Simulation summary

PBE gives LiAgClBr in P4/mmm a mean high-frequency relative permittivity of 4.245.
PBE gives GeSi2N4 in Pm (-2.25% biaxial strain in the (010) plane, other dimensions held) (remark: doubtful) a strain energy E_s of 19.61 meV atom⁻¹.